DFT results

Crystal  Space group  Functional  Remark  Result
monoclinic Br1 Cl7 Sr4  Pm, no. 6  DFT (LDA)  doubtful  hole effective mass (harmonic mean over directions) 1.262 m₀
orthorhombic Be1 Cd2 Mg1 Se2 Te2  Cmm2, no. 35  r2SCAN-L  doubtful  hole effective mass (harmonic mean over directions) 0.372 m₀
monoclinic Cu1 In1 S1 Te1  Cc, no. 9  optB88-vdW  doubtful: the gap is so narrow that the bands may be inverted  hole effective mass (harmonic mean over directions) 0.399 m₀
tetragonal As4 Be1 Si2 Zn1  I-4, no. 82  N12  -  hole effective mass (harmonic mean over directions) 0.221 m₀; G_VRH 54.98 GPa; polycrystalline Young's modulus (Hill) 134.9 GPa; elastic constant C11 134.2 GPa; elastic constant C12 55.21 GPa
rhombohedral Al1 C2 Cs1 O6  R-3, no. 148  r2SCAN-L  doubtful  hole effective mass (harmonic mean over directions) 4.243 m₀
Bi3SbIn4O12  Pm  DFT-r2SCAN  doubtful  hole effective mass (harmonic mean over directions) 3.004 m₀
orthorhombic Al1 In1 S2  Ima2, no. 46  DFT-r2SCAN  -  hole effective mass (harmonic mean over directions) 0.606 m₀
monoclinic Ag3 Ga2 In1 O6  C2/m, no. 12  OFR2  doubtful  hole effective mass (harmonic mean over directions) 0.698 m₀
tetragonal C4 Hf1 Si3  P-4m2, no. 115  DFT-r2SCAN  doubtful  hole effective mass (harmonic mean over directions) 0.721 m₀
orthorhombic O1 Pd1 Rb2 Se1  Imm2, no. 44  r2SCAN+D3(BJ)-ATM  -  hole effective mass (harmonic mean over directions) 1.438 m₀
tetragonal N2 O1 Si1 Ti1  I4mm, no. 107  r2SCAN+rVV10  -  hole effective mass (harmonic mean over directions) 0.717 m₀
triclinic Al4 As5 P3 Sr6  P1, no. 1  DFT (LDA)  -  hole effective mass (harmonic mean over directions) 0.296 m₀
Pb2Cd2SeTe3  Pm  r2SCAN+rVV10  -  hole effective mass (harmonic mean over directions) 0.653 m₀
tetragonal Ba1 O4 Pb3  I4mm, no. 107  DFT-r2SCAN  doubtful: it relaxed to a cell whose proportions differ from the given one's by over 8%  hole effective mass (harmonic mean over directions) 2.267 m₀
trigonal Ga5 In3 N8  P3m1, no. 156  DFT-PBEsol  -  hole effective mass (harmonic mean over directions) 0.297 m₀
monoclinic Al2 As1 P1 Si2  Cm, no. 8  DFT-PBEsol  -  hole effective mass (harmonic mean over directions) 0.263 m₀; G_VRH 47.21 GPa; polycrystalline Young's modulus (Hill) 118.9 GPa; highest zone-center phonon frequency of the computed cell 479.6 cm⁻¹; energy of mixing ΔE_mix (reference states: AlSiP and AlSiAs, both in space group P3m1) 1.148 meV/atom; νH 0.259
rhombohedral As2 Be1 K2 Rb2  R-3m, no. 166  DFT-PBEsol  -  hole effective mass (harmonic mean over directions) 1.649 m₀; G_VRH 6.49 GPa; polycrystalline Young's modulus (Hill) 17.20 GPa; elastic constant C11 28.55 GPa; elastic constant C12 10.31 GPa; elastic constant C13 7.70 GPa
rhombohedral Mg2 S3 Te1 Zn2  R3m, no. 160  DFT-r2SCAN  -  hole effective mass (harmonic mean over directions) 0.433 m₀
tetragonal Bi2 K1 Mg2 Rb1  P4mm, no. 99  DFT (LDA)  -  hole effective mass (harmonic mean over directions) 0.402 m₀
rhombohedral Al1 In1 Mg1 O4  R3m, no. 160  DFT-PBEsol  -  hole effective mass (harmonic mean over directions) 2.544 m₀; G_VRH 66.99 GPa; polycrystalline Young's modulus (Hill) 177.2 GPa; elastic constant C11 255.7 GPa; elastic constant C12 133.1 GPa
AuAlSe2  P2/c  DFT-r2SCAN  -  hole effective mass (harmonic mean over directions) 0.434 m₀; highest zone-center phonon frequency of the computed cell 375.0 cm⁻¹
LaZrSbO6  P312  DFT-PBEsol  doubtful  hole effective mass (harmonic mean over directions) 2.128 m₀
monoclinic Br4 In2 Na1 Rb1  P2/m, no. 10  r2SCAN+SOC  doubtful  hole effective mass (harmonic mean over directions) 1.389 m₀
tetragonal Li1 Mg1 Rb1 Te2  I-4m2, no. 119  optPBE-vdW  -  hole effective mass (harmonic mean over directions) 0.839 m₀
monoclinic Ag2 Cd2 Cs2 Se1 Te3  C2, no. 5  r2SCAN-L  doubtful  hole effective mass (harmonic mean over directions) 0.537 m₀
AlB4N5  Imm2  GFN1-xTB (tight binding)  doubtful  hole effective mass (harmonic mean over directions) 1.811 m₀
rhombohedral As1 B5 N2 P2  R3m, no. 160  TM  doubtful: the gap is so narrow that the bands may be inverted  hole effective mass (harmonic mean over directions) 0.326 m₀
tetragonal Al1 Mn1 Si1  I4mm, no. 107  DFT-PBEsol  doubtful  hole effective mass (harmonic mean over directions) 1.069 m₀
CdSb2PbO6  R3  DFT (LDA)  -  hole effective mass (harmonic mean over directions) 2.366 m₀
trigonal Bi1 S1 Sb1 Se2  P3m1, no. 156  r2SCAN+rVV10  -  hole effective mass (harmonic mean over directions) 0.321 m₀
rhombohedral Ag2 Br6 Ge1 Sn1  R3, no. 146  r2SCAN+SOC  doubtful  hole effective mass (harmonic mean over directions) 1.469 m₀
rhombohedral Al5 As3 In2 Sb4  R3m, no. 160  AM05  -  hole effective mass (harmonic mean over directions) 0.118 m₀